When Cl diffusion along the Σ7 (321)[-111] symmetric tilt grain boundary in bcc Mo is calculated with r2SCAN meta-GGA (remark: this method missed its lab check), the migration energy of the substitutional chlorine–molybdenum vacancy complex along [-111] is 2.23 eV, the migration energy of the substitutional chlorine–molybdenum vacancy complex along [1-45] is 2.47 eV, the energy barrier for Cl interstitial or interstitialcy migration along [-111] is 0.65 eV and the energy barrier for Cl interstitial or interstitialcy migration along [1-45] is 3.15 eV.